α-cristobalite SiO2(101) with 4.9 single silanols per nm², band of the Hf-O stretch of OH bonded to Hf and Zr (one mode per cell) at the reacting site after the step Zr-O-H* + HfCl4 → Zr-O-HfCl3* + HCl (earlier: ZrCl4 binds at O-H and loses Cl as HCl, then H2O replaces the grafted group's Cl with OH, releasing HCl (three times)), 1.6 nm² cell by DFT-PBEsol (remark: not checked against measurements; the product may have lower forms; less sure, as it couples to atoms that were held) => infrared intensity per cell for polarization perpendicular to the surface 0.5 km/mol
InAlP2 (P-4m2) with 6.25% Se substitution for P (1.4×10²¹ cm⁻³), ordered alloy, neutral dopants in a periodic supercell, undoped r2SCAN lattice parameters, without SOC by HSE06 on r2SCAN geometries (remark: this method missed its lab check) => optical effective mass along the c axis (undoped host, rigid bands, same electron concentration) 0.365 m₀, optical effective mass normal to c of the undoped host at the same electron density in the rigid-band approximation 0.487 m₀
pristine TiN(100), ordered monolayer of the alcohol C12H26O (R-OH → RO* + ½ H2, R = dodecyl), Γ = 3.74 molecules nm⁻², 1/cell by optB88-vdW on rev-vdW-DF2 geometries (remark: not checked against measurements; noisy by about 0.05 eV) => Φ_bare 3.20 eV
non-crystalline Ga-Zn oxide of metal composition Ga:Zn = 1:1, O atom (bonded to 2 Ga and 1 Zn at 1.83 to 1.93 Å), non-defective cell, melt-quench realization 3 by r2SCAN with semicore states (remark: such values missed their lab check; a learned potential made the glass) => NQCC C_Q for ¹⁷O 6.15 MHz